{"formula": "freestanding (101)-oriented tetragonal ZrO₂ (P42/nmc) thin film with a thickness of 8 cation layers", "case": "Miller indices refer to a 3.6 × 3.6 × 5.2 Å cell, 4 O per 45 Å² cell on each surface replaced by 2 F each", "xc": "one-shot HSE06 on r2SCAN+rVV10 orbitals and geometries", "remark": "not checked against measurements; it may have no barrier to the lower form; only metastable", "surface energy (mean of both faces, relative to the crystal and free HF and H2O at 0 K) [J/m²]": -0.91, "energy relative to the bulk monoclinic (P21/c) phase and free HF and H2O at 0 K [meV per cation]": -64.0, "energy change from the bare film (per O replaced by 2 F, taking up HF and giving off H2O, negative if favorable) [eV]": -1.466, "change in ionisation energy from the bare film (from the bulk band edge, mean of both faces) [eV]": 1.69}
{"formula": "a free-standing (110) film of 8 cation layers cut from monoclinic (P21/c) HfO2", "case": "with 2 H2O taken up on each face per 38 Å² cell", "xc": "PBEsol on r2SCAN+rVV10 geometries", "remark": "the same calculation in r2SCAN+rVV10 missed its lab check", "surface energy (mean of both faces, relative to the crystal and free H2O at 0 K) [J/m²]": 0.12, "energy change from the bare film (per H2O taken up, negative if favorable) [eV]": -1.662}
{"formula": "freestanding (101)-oriented tetragonal Hf₀.₅Zr₀.₅O₂ (P42/nmc) thin film with a thickness of 5 cation layers", "case": "orientation given for a 3.6 Å × 3.6 Å × 5.2 Å cell, alternating hafnium and zirconium planes, biaxial strain ε = -3%, bare surfaces", "xc": "PBEsol on r2SCAN+rVV10 geometries", "remark": "not checked against measurements", "surface energy (mean of both faces, relative to the equally strained crystal) [J/m²]": 1.12, "energy relative to the bulk monoclinic (P21/c) phase without strain [meV per cation]": 405.1, "energy of the equally strained crystal that it was cut from relative to the bulk monoclinic (P21/c) phase without strain [meV per cation]": 109.7, "vacuum level at the polarization's positive face minus that at its negative face [eV]": -0.52}